{"formula": "Bi2SbS4I", "sg": "#12", "xc": "r²SCAN+rVV10", "principal component of the electric field gradient at the bismuth site [×10²¹ V/m²]": 21.4, "ηQ(Bi)": 0.72, "abs(CQ) for Bi [MHz]": 219, "highest nuclear quadrupole resonance frequency of bismuth [MHz]": 34.9, "principal component of the electric field gradient at the antimony site [×10²¹ V/m²]": -4.68, "ηQ(Sb)": 0.41}
{"formula": "FrNiCoF6", "sg": "Imma", "xc": "r²SCAN+U", "opposite-spin valence band edge below the VBM [eV]": 0.13, "spin splitting between the conduction band edges [eV]": 3.66}
{"formula": "Y3Rh2Ag", "sg": "#123", "xc": "r2SCAN", "elastic tensor component C11 [GPa]": 136, "elastic tensor component C12 [GPa]": 84.1, "elastic tensor component C13 [GPa]": 69.6, "elastic tensor component C33 [GPa]": 137, "elastic tensor component C44 [GPa]": 33.4, "elastic tensor component C66 [GPa]": 29.7}
{"formula": "YbOsO3", "sg": "#63", "xc": "HSE06", "calculated smallest direct band-gap energy Eg,dir [eV]": 0.96}
{"formula": "Mg3AgIn", "sg": "Pm-3m", "xc": "r2SCAN", "imaginary part of the interband dielectric function at 0.5 eV": 63, "imaginary part of the interband dielectric function at 0.75 eV": 98, "imaginary part of the interband dielectric function at 1 eV": 76, "imaginary part of the interband dielectric function at 1.25 eV": 56, "imaginary part of the interband dielectric function at 1.5 eV": 31, "imaginary part of the interband dielectric function at 2 eV": 21}
{"formula": "BiMg2ScO6", "sg": "#146", "xc": "r2SCAN", "elastic tensor component C11 [GPa]": 277, "elastic tensor component C12 [GPa]": 111, "elastic tensor component C13 [GPa]": 90.6, "elastic tensor component C33 [GPa]": 243, "elastic tensor component C44 [GPa]": 89.2, "elastic tensor component C14 [GPa]": 2.8}
{"formula": "GaTaOBr4", "sg": "C2", "xc": "r²SCAN+rVV10", "in-plane me* [m_e]": 0.63, "electron effective mass for density of states calculations [m_e]": 2.8, "effective DOS Nc (T = 300 K) [cm⁻³]": 1.2e+20, "gap to the next-higher conduction band [eV]": 2.18, "hole effective mass [m_e]": 0.82, "in-plane hole effective mass [m_e]": 0.67}
{"formula": "La9ScIn2", "sg": "#123", "xc": "r2SCAN", "La–In nearest-neighbor distance [Å]": 3.58, "distance between nearest lanthanum atoms [Å]": 3.59, "La–Sc nearest-neighbor distance [Å]": 3.60}
{"formula": "GaSi23", "sg": "Pm-3n", "xc": "r2SCAN", "average Bader volume of Ga [Å3]": 19.5, "average Bader volume of Si [Å3]": 21.3}
{"formula": "Sr5Ca2Sn3N2", "sg": "#65", "xc": "r2SCAN", "remark": "metallic, and in good metals electrons carry most of the heat", "B/G": 1.27, "compressional wave velocity [km/s]": 4.42, "shear wave velocity [km/s]": 2.74, "mean sound speed [km/s]": 3.02, "characteristic Debye temperature Θ [K]": 298, "minimum lattice contribution to the thermal conductivity [W/m-K]": 0.60}
{"formula": "HfCrGe", "sg": "#139", "xc": "r2SCAN", "average Bader volume of Hf [Å3]": 15.4, "average Bader volume of Cr [Å3]": 13.1, "average Bader volume of Ge [Å3]": 21.9}
{"formula": "BaCu2Se2", "sg": "#70", "xc": "r²SCAN shifted to the HSE06 gap", "long-wavelength limit of the optical refractive index n∞": 2.85, "ε_inf": 8.14, "refractive index at a wavelength of 589 nm": 3.45, "long-wavelength birefringence": 0.202, "Δn at 589 nm": 0.621, "threshold energy for direct absorption of 1 per micrometer [eV]": 1.73}
{"formula": "CsOsIrP2", "sg": "#119", "xc": "r2SCAN", "reflectance at 450 nm [%]": 42, "reflectance at 550 nm [%]": 38, "reflectance at 633 nm [%]": 37, "reflectance at 650 nm [%]": 37}
{"formula": "Zr4CN", "sg": "#74", "xc": "r2SCAN", "calculated bandgap energy [eV]": 0.00}
{"formula": "La5Y3As8", "sg": "R-3m", "xc": "r²SCAN+rVV10", "imaginary part of the interband dielectric function at 0.5 eV": 3.7, "imaginary part of the interband dielectric function at 0.75 eV": 9.2, "imaginary part of the interband dielectric function at 1 eV": 9.8, "imaginary part of the interband dielectric function at 1.25 eV": 9.4, "imaginary part of the interband dielectric function at 1.5 eV": 9.5, "imaginary part of the interband dielectric function at 2 eV": 8.9}
{"formula": "CsHgIBr2", "sg": "#11", "xc": "r²SCAN+rVV10", "valence-band separation Ev1 − Ev2 [eV]": 0.00}